With r2SCAN meta-GGA, we obtain for trigonal Ni2H (space group P-3m1, #164) a max. atomic moment of 0.49 Bohr magnetons, a magnetization of 0.00 T, a magnitude of the spin polarization at the Fermi level of 0.0 % and a FM stabilisation energy against the most favourable competing order of -9 meV per magnetic atom. With DFT (PBEsol), we obtain for tetragonal Co3ZnH (space group P4/mmm, #123) a volume of 9.1 Å³ per atom. With r2SCAN+rVV10, we obtain for monoclinic TlBi2BS5 (space group P21/m, #11) a formation energy from the elements of -0.48 eV per atom. Calculations on CsHg2I5 (space group R32) (start: r²SCAN) with G₀W₀@r2SCAN yield a smallest vertical quasi-particle gap at the G₀W₀ level with an r²SCAN reference of 2.61 eV and a G₀W₀/r²SCAN gap difference E_g(direct) − E_g(fundamental) of 0.00 eV. With DFT (r2SCAN), we obtain for CdMnO2 (space group P4/mmm) (start: r²SCAN) a r2SCAN mean-field band gap underlying one-shot GW of 0.41 eV. With r2SCAN meta-GGA, we obtain for hexagonal NaAlSiO4 (space group P-6, #174) a magnetic moment per atom of 0.00 μB per atom. Calculations on tetragonal V2NiB2H (space group P4/mbm, #127) with r2SCAN meta-GGA yield a formation energy from the elements of -0.55 eV per atom. Calculations on monoclinic Cs2HgSnPo4 (space group C2, #5) with HSE06 hybrid DFT yield a computed E_g^dir of 1.20 eV. Calculations on rhombohedral Mg2ReTcO6 (space group R3, #146) with r2SCAN meta-GGA yield a max. atomic moment of 1.53 Bohr magnetons and a magnetization of 0.00 T. With r2SCAN+rVV10, we obtain for orthorhombic KCu3I4 (space group I222, #23) a formation energy from the elements of -0.48 eV per atom. Calculations on orthorhombic Cs2PtO2 (space group Immm, #71) (treated as non-magnetic) with r2SCAN meta-GGA yield a shear modulus of elasticity of 26 GPa and a Young's modulus E of 69 GPa. Calculations on rhombohedral InGaSe3 (space group R3m, #160) with DD-RSH-CAM with spin-orbit coupling yield a computed E_g^dir − E_g (DD-RSH-CAM) of 0.03 eV. Calculations on orthorhombic Cs2CoO3 (space group Cmcm, #63) (element: Co) with PBEsol+U+V (U and V by linear response) yield a maximum atomic moment m_max within PBEsol+U+V of 2.78 Bohr magnetons. Calculations on orthorhombic Be3SeBr4 (space group I212121, #24) with DFT (PBE) yield a formation energy from the elements of -0.95 eV per atom. Calculations on Cr2F5 (space group C2/c) with r2SCAN+U yield a theoretical density of 3.69 g/cm³ and a ΔE vs. competing phases of 10 meV/atom. Calculations on cubic Rb3(SO4)F (space group P-43m, #215) with r2SCAN meta-GGA yield a volume of 19.9 Å³ per atom. With r2SCAN meta-GGA, we obtain for orthorhombic Li4(SO4)S (space group Ima2, #46) a formation energy from the elements of -1.80 eV per atom. With r2SCAN meta-GGA, we obtain for PbTeO3 (space group P41) a formation energy from the elements of -1.22 eV per atom. With HSE06 hybrid DFT, we obtain for KZnAs (space group P-6m2) a computed energy gap of 1.06 eV. With DFT (PBE), we obtain for L10 CrPt a max. atomic moment of 2.56 Bohr magnetons, a magnetization of 0.00 T and a magnitude of the spin polarization at the Fermi level of 0.0 %. When CrPt (CuAuI type, P4/mmm) is measured, the ordered moment is 2.24 μB (for Cr, 300 K, atomically ordered). Calculations on hexagonal Co4NiPt (space group P-6, #174) (transition: Curie) with PBE linear response, mean field yield a mean-field Curie temperature from linear-response theory of 1856 K. With r2SCAN meta-GGA, we obtain for Ba3Au (space group R-3c) a volume of 53.9 Å³ per atom. With r2SCAN meta-GGA, we obtain for orthorhombic LuNiSi2 (space group Cmcm, #63) an occupied Ni d-state mismatch relative to palladium of 0.52 eV. With DFT (PBE), we obtain for cubic EuAu2In (space group Fm-3m, #225) a max. atomic moment of 6.67 Bohr magnetons, a magnetization of 0.00 T, a magnitude of the spin polarization at the Fermi level of 0.0 % and a FM stabilisation energy against the most favourable competing order of -11 meV per magnetic atom. Calculations on tetragonal TmAgF4 (space group P4/nbm, #125) with HSE06 hybrid DFT (remark: 4f levels left out) yield a computed E_g^dir of 4.77 eV. Calculations on TlGaF4 (space group I4/mcm) with r2SCAN+rVV10 yield a formation energy from the elements of -2.66 eV per atom. Calculations on RuV2O6 (space group P21) with r2SCAN meta-GGA yield a volume of 10.0 Å³ per atom. Calculations on trigonal Ga5Al(BO3)6 (space group P-3, #147) with r2SCAN meta-GGA yield a magnetic moment per atom of 0.00 μB per atom. Calculations on trigonal ZnHfF6 (space group P312, #149) with r2SCAN meta-GGA yield a formation energy from the elements of -3.50 eV per atom. Calculations on rhombohedral Ca3PbHfO6 (space group R-3c, #167) with DD-r2SCANH with spin-orbit coupling yield a computed energy gap of 3.95 eV. With DFT (PBE), we obtain for TiVSb (space group I4/mmm) a computed energy gap of 0.00 eV. Calculations on cubic Li2RhCd (space group F-43m, #216) with r2SCAN meta-GGA yield a formation energy from the elements of -0.21 eV per atom.